According to rVV10, an atomically thin sheet of HfVS<sub>2</sub>Se<sub>2</sub> has a work function of 5.74 eV.
According to r²SCAN, La<sub>8</sub>Bi<sub>3</sub>Te<sub>4</sub>Se [R-3m, No. 166] has a lattice constant a of 9.217 Å and a lattice constant c of 22.55 Å.
According to r²SCAN+SOC, a substitutional Zr impurity at the Nb site (site 3 of 5) in Nb<sub>14</sub>VSn [P4/mmm, No. 123] (1 in 28) has a density of states within about 0.4 eV of the Fermi level of 1.123 states/eV per atom.
At the SevenNet-l3i5+D3(BJ) (machine-learned potential) level, Ag4Bi3SbO4S4 [I4mm] shows an energy of formation of -0.72 eV per atom.